At the DFT (LDA) level, orthorhombic Y2AlN3 (No. 71) shows an atomic volume of 12 Å^3/atom.
At the DFT-PBEsol level, GeSn5C2 (Pmm2) shows a DOS near E_F (about ±0.2 eV) of 0.236 states/eV per atom.
According to hybrid DFT (HSE06), tetragonal ordered Ga0.8Al0.2Sb (No. 82) has an atomic volume of 29 Å^3/atom.
According to hybrid DFT (HSE06), orthorhombic ordered BaGe1.5Sn0.5 (No. 25) has a calculated band-gap energy of 0.0 eV.
At the rMS-RPBEl level, orthorhombic ScInZr2C4 (No. 65) shows an atomic volume of 13 Å^3/atom.
At the DFT (r2SCAN) level, trigonal ordered W0.5Mo0.5Al5 (No. 149) shows an atomic volume of 15 Å^3/atom.
At the DFT-PBEsol level, tetragonal ordered La2Si0.5Ge0.5S (No. 119) (remark: doubtful) shows a basal-plane resistivity due to electron-phonon scattering at 300 K of 85.19 μΩ-cm, a c-axis electron-phonon resistivity at 300 K of 91.08 μΩ-cm, an electron-phonon coupling constant λ of 0.160 and a 300 K electron mean free path of 7.830 nm.
According to DFT-PBEsol, monoclinic NaLi2TaSSe3 (No. 8) (remark: doubtful: two programs disagree under PBEsol) has a Poisson's ratio (Hill) of 0.303, a transverse sound velocity v_t of the polycrystalline aggregate of 1.187 km/s and an elastic-constant Debye temperature T_D of 122.6 K.